DFT results

[DFT-r2SCAN] cubic Sr2MgWO6 in Fm-3m, no. 225, (100) face, terminated by Sr2O2 over MgWO4, from the bulk band edges: ionization potential (IP) = 4.91 eV
[DFT-HSE06] triclinic Ca3Fe4V6O24 in P-1, no. 2, (001) face, terminated by FeO2 over V, from the bulk band edges: ionization potential (IP) = 8.35 eV
[DFT-r2SCAN] La8Cu3O16 in P1, (010) surface, ending in 2 O over La, from the bulk band edges: ionization potential (IP) = 4.51 eV
[DFT-HSE06] Al2SbAs in P-4m2, (112) surface, ending in Al over AlSbAs, from the bulk band edges: ionization potential (IP) = 5.32 eV
[DFT-r2SCAN] tetragonal BeZnSi2P4 in I-4, no. 82, (001) face, terminated by a half-occupied layer of ZnSi over 2 P, from the bulk band edges: ionization potential (IP) = 4.94 eV
[DFT-r2SCAN] cubic Sr6SnO8 in Fm-3m, no. 225, (100) face, terminated by Sr2SnO4 over O, from the bulk band edges: ionization potential (IP) = 4.53 eV
[DFT-r2SCAN] monoclinic Be2Ge2As3P in C2, no. 5, (11-1) face, terminated by P over BeGe, from the bulk band edges: ionization potential (IP) = 5.31 eV
[DFT-HSE06] orthorhombic Ba2SrO3 in Immm, no. 71, (103) face, terminated by O over Ba2SrO, from the bulk band edges: ionization potential (IP) = 3.95 eV
[DFT-HSE06] hexagonal LiTaO2 in P6_3/mmc, no. 194, (10-10) face, terminated by Ta (out of TaO2) over 2 O (out of TaO2) and 2 Li, from the bulk band edges: ionization potential (IP) = 4.19 eV
[DFT-HSE06] rhombohedral NaAsF6 in R-3, (01-12) surface, ending in F over 2 F, from the bulk band edges: ionization potential (IP) = 11.68 eV
[DFT-HSE06] tetragonal BaS3 in P-42_1m, no. 113, (001) face, terminated by 2 S over S, from the bulk band edges: ionization potential (IP) = 6.51 eV
[DFT-HSE06] hexagonal Y2O2S, (10-10) face, terminated by a half-occupied layer of S over YO, from the bulk band edges: ionization potential (IP) = 6.64 eV
[DFT-HSE06] CdIn2GeAs4 in I-42m, (101) surface, ending in half a plane of Cd over As, from the bulk band edges: ionization potential (IP) = 4.98 eV
[DFT-r2SCAN] CoSi3P3 in P21, (100) surface, ending in Si over 2 P, Si and Si, from the bulk band edges: ionization potential (IP) = 5.55 eV
[DFT-HSE06] tetragonal InAlP2 in P-4m2, no. 115, (100) face, terminated by AlP over InP, from the bulk band edges: ionization potential (IP) = 5.92 eV
[DFT-HSE06] hexagonal Y3CuSnS7 in P6_3, no. 173, (10-10) face, terminated by a half-occupied layer of Cu over S, from the bulk band edges: ionization potential (IP) = 6.48 eV
[r2SCAN+rVV10] monoclinic C3H5LiO4 in P2_1/c, no. 14, (010) face, terminated by H over O, from the bulk band edges: ionization potential (IP) = 6.61 eV
[DFT-r2SCAN] triclinic Bi2Cu5B4O14 in P-1, no. 2, (111) face, terminated by O over Bi, from the bulk band edges: ionization potential (IP) = 5.37 eV
[DFT-r2SCAN] tetragonal MgCdSi2P4 in I-4, no. 82, (001) face, terminated by a half-occupied layer of P over CdSi, from the bulk band edges: ionization potential (IP) = 5.99 eV
[DFT-HSE06] hexagonal La3MnGaS7 in P6_3, no. 173, (10-10) face, terminated by S over S and La, from the bulk band edges: ionization potential (IP) = 6.27 eV
[DFT-HSE06] tetragonal LaAsO4 in I4_1/a, no. 88, (101) face, terminated by La over O, from the bulk band edges: ionization potential (IP) = 6.68 eV
[r2SCAN+U] monoclinic Sr2TiMoO6 in C2/m, no. 12, (100) face, terminated by 2 O over Sr2TiMoO2, from the bulk band edges: ionization potential (IP) = 4.81 eV
[DFT-r2SCAN] orthorhombic AlVMoO7 in Pnma, no. 62, (100) face, terminated by O over MoO2, from the bulk band edges: ionization potential (IP) = 8.99 eV
[DFT-r2SCAN] rhombohedral MgIrF6 in R-3, no. 148, (01-12) face, terminated by a half-occupied layer of F over 2 F and MgIr, from the bulk band edges: ionization potential (IP) = 7.56 eV